First-principles data

When N at the Sb position in B3 AlSb (neutral) is calculated with HSE06 hybrid DFT, the diagonal element of the isotropic on-site force-constant matrix of N is 9.9 eV/Å². We ran r2SCAN meta-GGA on N on O's site in beta-Ga2O3 (space group C2/m) (threefold (two tetrahedral Ga neighbors) O site, neutral, 1 unpaired electron) and found that its on-site force constant of N along the softest direction is 6.0 eV/Å², its intermediate principal value of the onsite force-constant tensor Φ_ii of the nitrogen atom is 24.4 eV/Å² and its maximum principal value of the onsite force-constant tensor Φ_ii of the nitrogen atom is 25.4 eV/Å². We ran HSE06 hybrid DFT on interstitial N in cubic BAs (space group F-43m, No. 216) (charge +1) (remark: from a small supercell, whose images affect the defect strongly; rough, as an atom is too loosely held to be harmonic) and found that its on-site force constant of N along the softest direction is 2.3 eV/Å², its intermediate principal value of the onsite force-constant tensor Φ_ii of the nitrogen atom is 26.5 eV/Å² and its maximum principal value of the onsite force-constant tensor Φ_ii of the nitrogen atom is 49.7 eV/Å². We ran r2SCAN meta-GGA on N at the O position in bixbyite In2O3 (space group Ia-3, No. 206) (charge +3, 2 unpaired electrons, N relaxed off the site) (remark: rough, as an atom is too loosely held to be harmonic) and found that its on-site force constant of N along the softest direction is 2.5 eV/Å², its intermediate principal value of the onsite force-constant tensor Φ_ii of the nitrogen atom is 5.5 eV/Å² and its maximum principal value of the onsite force-constant tensor Φ_ii of the nitrogen atom is 51.4 eV/Å². We ran HSE06 hybrid DFT on interstitial N in 4H-SiC (space group P63mc, No. 186) (4H polytype, neutral, 1 unpaired electron) (remark: from a small supercell, whose images affect the defect strongly) and found that its on-site force constant of N along the softest direction is 5.1 eV/Å², its intermediate principal value of the onsite force-constant tensor Φ_ii of the nitrogen atom is 46.0 eV/Å² and its maximum principal value of the onsite force-constant tensor Φ_ii of the nitrogen atom is 54.3 eV/Å². When interstitial N in diamond (C) (charge -1) is calculated with DFT (PBEsol) (remark: from a small supercell, whose images affect the defect strongly), the on-site force constant of N along the softest direction is 11.1 eV/Å², the intermediate principal value of the onsite force-constant tensor Φ_ii of the nitrogen atom is 72.9 eV/Å² and the maximum principal value of the onsite force-constant tensor Φ_ii of the nitrogen atom is 97.6 eV/Å². When interstitial N in zinc-blende BP (space group F-43m, No. 216) (charge +1) is calculated with DFT (PBEsol) (remark: from a small supercell, whose images affect the defect strongly), the on-site force constant of N along the softest direction is 4.1 eV/Å², the intermediate principal value of the onsite force-constant tensor Φ_ii of the nitrogen atom is 33.6 eV/Å² and the maximum principal value of the onsite force-constant tensor Φ_ii of the nitrogen atom is 45.7 eV/Å². When a substitutional N atom in diamond cubic Si (neutral, 1 unpaired electron, N relaxed off the site) is calculated with r2SCAN meta-GGA, the on-site force constant of N along the softest direction is 5.2 eV/Å², the intermediate principal value of the onsite force-constant tensor Φ_ii of the nitrogen atom is 18.4 eV/Å² and the maximum principal value of the onsite force-constant tensor Φ_ii of the nitrogen atom is 18.4 eV/Å². We ran HSE06 hybrid DFT on N on O's site in α-Al2O3 (space group R-3c) (charge -1) and found that its on-site force constant of N along the softest direction is 16.7 eV/Å², its intermediate principal value of the onsite force-constant tensor Φ_ii of the nitrogen atom is 31.2 eV/Å² and its maximum principal value of the onsite force-constant tensor Φ_ii of the nitrogen atom is 39.0 eV/Å². When N at the As position in zinc-blende GaAs (neutral) is calculated with r2SCAN meta-GGA, the diagonal element of the isotropic on-site force-constant matrix of N is 11.0 eV/Å². When N at the P position in zinc-blende InP (neutral) is calculated with r2SCAN meta-GGA, the diagonal element of the isotropic on-site force-constant matrix of N is 10.6 eV/Å². We ran r2SCAN meta-GGA on N at the P position in cubic GaP (neutral) and found that its diagonal element of the isotropic on-site force-constant matrix of N is 12.2 eV/Å².